First-principles data

Calculations on an intermediate in the gas-phase exchange of ligands between AlF3 and AlH(CH3)2 to give AlHF2 and Al(CH3)2F (2S+1 = 1, both reactant-side and product-side bonds present) with r²SCAN-D4//ωB97X-D3(BJ) (remark: not checked against measurements) yield a ΔH(298 K) relative to separated reactants of -183.1 kJ mol⁻¹.

With HSE, we obtain for a Pd-for-In substitution in bixbyite In2O3 (Ia-3) (lowest-energy configuration for each charge state) (remark: the supercell may bias an open shell's anisotropy; not checked against measurements) a minimum dE_f/dε over defect orientations for biaxial tensile strain in the (001) plane, charge state 0 of 7 meV/%, a largest (most positive or least negative) strain derivative of the formation energy among defect orientations, (001) biaxial tension, q = 0 of 59 meV/%, a lowest slope of formation energy vs. tensile strain among defect orientations, uniaxial stress along [110], charge 0 of -9 meV/% and a rate of change of the formation energy with uniaxial-stress tensile strain along [110], q = 0, highest value over orientations of 47 meV/%.

With PBE0-D3(BJ)//ωB97X-D3(BJ), we obtain for gaseous NiF(acac) (name: (acetylacetonato)fluoronickel) (remark: not checked against measurements; the double hybrid and the other functionals disagree) an electron affinity (vertical) of 1.00 eV.

Calculations on a bilayer of α-In2Se3-type Ga2Se3 (fourfold side up) on α-In2Se3-type Ga2Se3 (fourfold side down) in AbBcA CaBbC stacking (stacking order: bottom → top, anions: uppercase) with optB86b-vdW (remark: not checked against measurements; sensitive to the choice of valence shells) yield an energy relative to AbBcA BcAaB stacking of 15.87 meV per unit cell and an interlayer separation measured between the facing planes of atoms of 3.168 Å.

With ωB97M-V//ωB97X-D3(BJ), we obtain for the gas-phase dissociation W(vinyl)Cl5⁺ (rearranged) → WCl5 + C2H3⁺ (remark: not checked against measurements; far from the other functionals) a D(0 K) of 2.44 eV.

With r²SCAN, we obtain for a suspended (110)-oriented film, 3.04 nm in thickness, of cubic Ta (Im-3m) (13-layer slab at 300 K, current in the [1-1-1] direction) (remark: not checked against measurements; a lower magnetic state may have been missed) a G_ball/W (ΔE_F = -0.2 eV) of 60.1 G₀/nm, a G_ball/W (ΔE_F = -0.1 eV) of 57.7 G₀/nm, a G_ball/W (ΔE_F = +0.1 eV) of 51.4 G₀/nm and a G_ball/W (ΔE_F = +0.2 eV) of 49.2 G₀/nm.

Calculations on neighbouring Ga_B + V_N pair in unsupported monolayer h-BN with HSE (remark: such values missed their lab check) yield a (+/0) CTL above the VBM of 1.78 eV, a (+1/0) charge transition level relative to the vacuum level of -4.79 eV, an acceptor ionization energy (0/-) of 4.28 eV and a (0/-1) charge transition level relative to the vacuum level of -2.29 eV.

With rev-vdW-DF2 on r²SCAN+rVV10 geometries, we obtain for the reaction Si-Si + H2 → Si-H + H-Si of one molecule with one Si-Si bond in a-SiC:H with 42 at.% H (modeled as Si40C44H60) (attack on Si bonded to 2 C and 2 Si at one representative 2.28 Å bond, displacing Si bonded to 3 C and 1 Si at 103°, 112° and 117° to the breaking bond) (remark: barely checked against measurements; the glass is a bond-switching model; other bonds change too; probably about 0.2 eV too low, to judge by coupled cluster on molecules; leaves out any barrier to the bond's final parting) an E_TS (vs. free gas + empty glass) of 2.55 eV and a barrier to reaction from the molecule's energetically most favourable state beside the bond of 2.39 eV.